First-principles data

Q: What does hybrid DFT (HSE06) give for Cu on W's site in free-standing monolayer 2H-WSe2 (remark: such sites, shapes and spins missed their lab check)?
A: The distance from Cu to the nearest Se atom, charge state q = +1 is 2.48 Å, the net atomic charge of Cu from Bader analysis, charge state +1 is 0.47 e, the net spin magnetic moment (q = 0) is 5 μ_B, the distance from Cu to the nearest Se atom, charge state q = 0 is 2.52 Å, the net atomic charge of Cu from Bader analysis, charge state 0 is 0.51 e and the net spin magnetic moment (q = -1) is 4 μ_B.

Q: What does DD-RSH-CAM give for a copper dopant on a cadmium site in cadmoselite (cadmium(II) selenide)?
A: The shortest Cu–Se separation, defect charge 0 is 2.46 Å, the Cu dopant offset from the lattice site at q = 0 is 0.01 Å, the shortest Cu–Se separation, defect charge -1 is 2.47 Å and the Cu dopant offset from the lattice site at q = -1 is 0.02 Å.